| Compound | Case | Theory | Remark | Nuclear quadrupole coupling constant C_Q of ²H [MHz] | Quadrupolar asymmetry parameter ηQ |
|---|---|---|---|---|---|
| amorphous InGaZnO_x (In/Ga/Zn molar ratio 5/1/3) | H atom (of a hydroxyl; nearest O at 0.988 and 1.76 Å; its O has In at 2.25 Å (which has 6 O), In at 2.33 Å (5 O), In at 2.42 Å (6 O)) at interstitial H (charge -1; as a hydroxyl; nearest metals Zn at 2.6 Å, In at 2.8 Å, In at 2.9 Å, In at 3.1 Å and In at 3.1 Å) | LAK on r²SCAN geometries | such values missed their lab check, which had only other elements; a learned potential made the glass; metals trap two of the electrons, and in HSE06 such forms are almost never as stable as charge +1; includes a lasting rearrangement of the glass | 0.222 | 0.05 |